First-principles data

NdPa2O6 [Immm] by DFT-HSE06 → density 9.53 g/cm³, energy above competing phases 16 meV/atom
Ta2V3Ge [P63/mmc] by DFT-r2SCAN → density 10.90 g/cm³, energy above competing phases 16 meV/atom, cohesive energy 5.89 eV/atom, states at Fermi level 1.16 per eV per atom
Ti4TaIr [C2/m] by DFT-r2SCAN → density 9.59 g/cm³, energy above competing phases 21 meV/atom, cohesive energy 6.00 eV/atom, states at Fermi level 1.06 per eV per atom
SrTa2Nb2O6 [P4/mmm] by DFT-r2SCAN → density 8.68 g/cm³, energy above competing phases 37 meV/atom, cohesive energy 6.99 eV/atom, states at Fermi level 0.17 per eV per atom
Ag2Ga2TeSe3 [C2] by DFT-r2SCAN → density 5.69 g/cm³, energy above competing phases 9 meV/atom, cohesive energy 3.14 eV/atom
Cu2HgSnTe2Se2 [Fmm2] by r2SCAN+rVV10 → density 6.61 g/cm³, energy above competing phases 32 meV/atom, cohesive energy 3.09 eV/atom
Na2Ir2O7 [Imma] by DFT-r2SCAN → density 6.76 g/cm³, energy above competing phases 12 meV/atom, cohesive energy 4.37 eV/atom, states at Fermi level 0.28 per eV per atom
KBa2O [Cmme], no spin by r2SCAN+rVV10 → density 2.51 g/cm³, cohesive energy 3.45 eV/atom, states at Fermi level 0.671 per eV per atom
AgRhTe4 [P21/c] by DFT-r2SCAN → density 7.81 g/cm³, energy above competing phases 5 meV/atom, cohesive energy 3.16 eV/atom, states at Fermi level 0.34 per eV per atom
Sc4S3 [Cmmm] by r2SCAN+rVV10 → density 3.45 g/cm³, energy above competing phases 11 meV/atom, cohesive energy 5.57 eV/atom, states at Fermi level 0.47 per eV per atom
Y3ZnC3 [Pmma] by r2SCAN+rVV10 → density 4.93 g/cm³, energy above competing phases 28 meV/atom, cohesive energy 5.86 eV/atom, states at Fermi level 0.27 per eV per atom
AgAl3As2Se2 [P-4m2] by r2SCAN+rVV10 → density 4.38 g/cm³, energy above competing phases 27 meV/atom, cohesive energy 3.88 eV/atom